Computed values

Al4Pd3Ni (P4/mmm) was studied in r²SCAN, where its density of states at the Fermi energy equals 0.32 per eV per atom.
Within r²SCAN, PdZrAs (Pmmn) is found to have a density of states at the Fermi energy of 0.37 per eV per atom.